Simulation summary

With r2SCAN+rVV10 shifted to the HSE06 gap, we obtain for C18H32CuN2O8P2 (P-1, triclinic) a direct absorption onset at α = 1 μm⁻¹ of 4.84 eV, a calculated absorption threshold measured from the band-gap energy of 1.14 eV, a direct absorption onset at α = 10 μm⁻¹ of 5.22 eV, an absorption coefficient at 589 nm from direct transitions of 0.00 per μm and a limiting efficiency of a 0.5-micrometre-thick solar cell based on the direct absorption spectrum of 0.0 %.
Calculations on BaZnSn2F8 (P-1, triclinic) with r2SCAN+rVV10 shifted to the HSE06 gap yield a direct absorption onset at α = 1 μm⁻¹ of 4.78 eV, a calculated absorption threshold measured from the band-gap energy of 0.16 eV, a direct absorption onset at α = 10 μm⁻¹ of 4.90 eV, an absorption coefficient at 589 nm from direct transitions of 0.00 per μm and a limiting efficiency of a 0.5-micrometre-thick solar cell based on the direct absorption spectrum of 0.0 %.
With r2SCAN+rVV10 shifted to the HSE06 gap, we obtain for RbTl2TmI6 (R3, rhombohedral) (remark: 4f levels left out) a direct absorption onset at α = 1 μm⁻¹ of 4.10 eV, a calculated absorption threshold measured from the band-gap energy of 0.09 eV, a direct absorption onset at α = 10 μm⁻¹ of 4.22 eV, an absorption coefficient at 589 nm from direct transitions of 0.00 per μm and a limiting efficiency of a 0.5-micrometre-thick solar cell based on the direct absorption spectrum of 0.0 %.
With r2SCAN+rVV10 shifted to the HSE06 gap, we obtain for Na3ErCl6 (P21/c, monoclinic) (remark: 4f levels left out) a direct absorption onset at α = 1 μm⁻¹ of 6.91 eV, a calculated absorption threshold measured from the band-gap energy of 0.11 eV, a direct absorption onset at α = 10 μm⁻¹ of 6.97 eV, an absorption coefficient at 589 nm from direct transitions of 0.00 per μm and a limiting efficiency of a 0.5-micrometre-thick solar cell based on the direct absorption spectrum of 0.0 %.